DFT-PBEsol predicts that trigonal W2MoO9 [P-3m1] (+3% uniaxial strain along [0001]) has a computed smallest direct gap of 0.466 eV.

DFT-PBE predicts that ZrTi3Si4 [Pm] (-1% biaxial strain in the (001) plane) has a longest Si bond length in the first coordination shell of 2.874 Å and a lattice strain Δd/d0 of the (001) planes of 0.887 %.

GW (G0W0@PBE) predicts that trigonal Sr2CaO3 [P-3m1] (+1.2% biaxial strain in the (0001) plane) has a computed band gap of 5.18 eV.

DFT-PBE gives tetragonal LaNiB2 [P41] a lattice parameter a of 4.041 Å and a c-axis length of 14.98 Å.

DFT-PBEsol gives monoclinic Ni4SiGe3 [Pm] (+2% biaxial strain in the (001) plane) a computed band gap of 0.00 eV.

DFT-PBE predicts that monoclinic sodium manganese dioxide [C2/m] (on the lattice of NaNiO2) has a softest optical mode frequency at q = 0 (negative if unstable) of 181.2 cm-1.

DFT-PBE gives PbHgSeTe [P3m1] a computed band gap of 0.16 eV.

DFT-PBEsol gives tetragonal RuNiSi2 [P4/mmm] a Debye characteristic temperature from elastic data of 479.6 K.